Computed values

A thin (0001)-oriented layer of MoRu2 (approx. thickness 13 Å, Co instead of the outermost Ru) was studied in HSE06 hybrid DFT, where its calculated band gap equals 0.00 eV. Within r2SCAN meta-GGA, Pd substituting for Co (7-fold site) in Ta4Co5Sb5 (space group I-4) (1 in 10) is found to have a calculated widest band gap in the vicinity of the Fermi level of 1.175 eV and a calculated gap between the highest occupied and lowest unoccupied levels of 0.000 eV. Within rVV10, N substituting for O (next to 1 V) in TaV3O10 (space group P-4m2) (10% N) is found to have a calculated widest band gap in the vicinity of the Fermi level of 0.487 eV and a calculated gap between the highest occupied and lowest unoccupied levels of 0.000 eV. Within PET-OMat-S (machine-learned potential), a neutral Mo-on-Ti antisite in Ti2MoRu (space group P4/mmm) (32-atom cell, chemical potentials of the pure elements) is found to have a formation enthalpy of 0.46 eV.